Crystal & Method & Remark & φBn [eV] & φBp [eV] \\
\hline
film of monoclinic molybdenum dioxide (100) on ScAlN₂(100) [wurtzite (11-20)] & r2SCAN+rVV10 with HSE06 band edges & this method failed a lab check: a barrier's change between two metals on one substrate & 2.55 & 1.66 \\
film of YNi₂(111) on hexagonal molybdenum disulfide (0001) & r2SCAN+rVV10 with HSE06 band edges & this method failed a lab check: a barrier's change between two metals on one substrate & 0.566 & 0.880 \\